Within r2SCAN+rVV10 with HSE06 band edges, a hexagonal MoS₂(0001)/hexagonal K₃Bi(0001) junction (remark: this method missed its lab check) is found to have a conduction offset (film less substrate) of 0.34 eV.